DFT results

Formula; Symmetry; Case; measured; Functional; Result
ScPtBi; #216; -; -; r²SCAN; "D_calc 10.92 g/cm^3; energy relative to the most stable decomposition products -166 meV per atom; atomization energy per atom 5.05 eV per atom; N(E_F) 0.01 per eV per atom"
hexagonal MnPtGa; P63/mmc; -; -; r²SCAN; "D_calc 11.75 g/cm^3; energy relative to the most stable decomposition products -38 meV per atom; atomization energy per atom 4.57 eV per atom; N(E_F) 0.30 per eV per atom"
Mg2ZnTe3; #44; -; -; r2SCAN+rVV10; "D_calc 4.35 g/cm^3; energy relative to the most stable decomposition products 15 meV per atom; atomization energy per atom 2.99 eV per atom"
ZnMn2O4; I41/amd; -; density 5.23 g/cm³ (hetaerolite, calculated from X-ray cell); r2SCAN+U; "D_calc 5.24 g/cm^3; energy relative to the most stable decomposition products -14 meV per atom"
Fe13Si2; #2; -; -; r²SCAN; "D_calc 7.51 g/cm^3; energy relative to the most stable decomposition products 11 meV per atom; atomization energy per atom 4.79 eV per atom; N(E_F) 0.52 per eV per atom"
Rb2IrN2; #164; -; -; r²SCAN; "D_calc 5.20 g/cm^3; energy relative to the most stable decomposition products 90 meV per atom; atomization energy per atom 3.74 eV per atom; N(E_F) 0.19 per eV per atom"
SrAgBi; P63/mmc; -; -; PBEsol; "D_calc 7.71 g/cm^3; energy relative to the most stable decomposition products 6 meV per atom; N(E_F) 0.04 per eV per atom"
MgCN2; R-3m; -; -; r2SCAN+rVV10; "D_calc 2.48 g/cm^3; energy relative to the most stable decomposition products -324 meV per atom; atomization energy per atom 5.57 eV per atom"
Ni15PtGe4; #123; -; -; r²SCAN; "D_calc 10.11 g/cm^3; energy relative to the most stable decomposition products 27 meV per atom; atomization energy per atom 4.74 eV per atom; N(E_F) 0.88 per eV per atom"
SrSn3Te4; #166; -; -; r2SCAN+rVV10; "D_calc 5.97 g/cm^3; atomization energy per atom 3.49 eV per atom"
PbSnTe2; R-3m; -; -; r2SCAN+rVV10; "D_calc 7.32 g/cm^3; energy relative to the most stable decomposition products 5 meV per atom; atomization energy per atom 3.28 eV per atom"
Sc2Zr5O13; #146; -; Sc2Zr5O13 (R-3): density 5420 kg/m³; r²SCAN; "D_calc 5.45 g/cm^3; energy relative to the most stable decomposition products 38 meV per atom; atomization energy per atom 7.40 eV per atom"
sulvanite-type copper tantalum telluride; -; -; -; r2SCAN+rVV10; "D_calc 7.12 g/cm^3; energy relative to the most stable decomposition products -70 meV per atom; atomization energy per atom 4.14 eV per atom"
Sc2Zr3N4; #166; -; -; r²SCAN; "D_calc 5.91 g/cm^3; atomization energy per atom 6.73 eV per atom; N(E_F) 0.444 per eV per atom"
Al2CS; #122; -; -; r2SCAN+rVV10; "D_calc 2.69 g/cm^3; energy relative to the most stable decomposition products -22 meV per atom; atomization energy per atom 5.30 eV per atom"
calcium superoxide; #140; -; -; r2SCAN+U+rVV10; D_calc 2.86 g/cm^3
SrNb4O6; #123; -; -; r²SCAN; "D_calc 6.52 g/cm^3; energy relative to the most stable decomposition products 12 meV per atom; atomization energy per atom 6.69 eV per atom; N(E_F) 0.21 per eV per atom"
Ga3VO7; R3m; -; -; r²SCAN; "D_calc 4.73 g/cm^3; energy relative to the most stable decomposition products 22 meV per atom; atomization energy per atom 5.21 eV per atom"
Sr2ZnSi2O7; P-421m; -; -; r²SCAN; "D_calc 4.10 g/cm^3; energy relative to the most stable decomposition products -22 meV per atom; atomization energy per atom 5.86 eV per atom"
CsSnSe3; P-1; -; density 4.762 g/cm³ (triclinic, single crystal, X-ray density); r2SCAN+rVV10; "D_calc 4.80 g/cm^3; energy relative to the most stable decomposition products -15 meV per atom; atomization energy per atom 3.29 eV per atom"
Bi7O5F11; #5; -; -; r²SCAN; "D_calc 8.49 g/cm^3; energy relative to the most stable decomposition products -13 meV per atom; atomization energy per atom 3.93 eV per atom"
KNaMnO2; #12; -; -; r2SCAN+U; "D_calc 2.82 g/cm^3; energy relative to the most stable decomposition products 21 meV per atom"
Sn2TeS2; #40; -; -; r2SCAN+rVV10; "D_calc 5.09 g/cm^3; energy relative to the most stable decomposition products 151 meV per atom; atomization energy per atom 3.39 eV per atom; N(E_F) 0.34 per eV per atom"
Fe2Ga3; #164; -; -; r²SCAN; "D_calc 7.24 g/cm^3; energy relative to the most stable decomposition products 9 meV per atom; atomization energy per atom 3.67 eV per atom; N(E_F) 0.30 per eV per atom"
InGeTe; #166; -; -; r²SCAN; "D_calc 5.41 g/cm^3; energy relative to the most stable decomposition products 40 meV per atom; atomization energy per atom 3.13 eV per atom; N(E_F) 0.01 per eV per atom"
Sr2HfO4; #55; -; -; r²SCAN; "D_calc 6.68 g/cm^3; energy relative to the most stable decomposition products 47 meV per atom; atomization energy per atom 6.46 eV per atom"
PdSnF6; #148; -; -; r²SCAN; "D_calc 4.99 g/cm^3; energy relative to the most stable decomposition products -58 meV per atom; atomization energy per atom 3.81 eV per atom"
YHg3; P63/mmc; -; -; r²SCAN; "D_calc 12.27 g/cm^3; energy relative to the most stable decomposition products -42 meV per atom; atomization energy per atom 1.80 eV per atom; N(E_F) 0.46 per eV per atom"
Ca2Sn2Bi; Cmmm; no spin; -; r2SCAN+rVV10; "D_calc 6.03 g/cm^3; atomization energy per atom 3.38 eV per atom; N(E_F) 0.368 per eV per atom"
nickel monosilicide; #59; -; NiSi (orthorhombic, Pnma): density 5.97 g/cm³ (calculated from X-ray lattice constants); r²SCAN; "D_calc 6.37 g/cm^3; energy relative to the most stable decomposition products 61 meV per atom; atomization energy per atom 5.07 eV per atom; N(E_F) 0.25 per eV per atom"
Pd2AsSe; #14; -; -; r2SCAN+rVV10; "D_calc 8.51 g/cm^3; energy relative to the most stable decomposition products 52 meV per atom; atomization energy per atom 4.00 eV per atom; N(E_F) 0.47 per eV per atom"
Sc4SeS5; C2/m; -; -; r2SCAN+rVV10; "D_calc 3.19 g/cm^3; energy relative to the most stable decomposition products 97 meV per atom; atomization energy per atom 5.57 eV per atom"